DFT results

When the (110) surface of antifluorite K2O [Fm-3m] (6.7 Å film) is calculated with r²SCAN, the electron affinity is 1.25 eV. When W3MoSe4Te4 [Pm] is calculated with r2SCAN+rVV10, the lattice constant a is 6.090 Å, the lattice constant b is 3.387 Å and the lattice constant c is 14.34 Å.